First-principles data

1. CdZn3Te4 (Pmm2, orthorhombic), V_Te⁰ (next to 2 Cd and 2 Zn), 32-atom host supercell: r²SCAN calculated maximum gap around the Fermi energy 1.916 eV, calculated energy of the lowest unoccupied state relative to the highest occupied state 1.916 eV
2. Mg2PbSnS4 (P2/m): HSE unit cell dimension a 6.760 angstrom, lattice parameter b 3.904 angstrom, length of lattice vector c 6.910 angstrom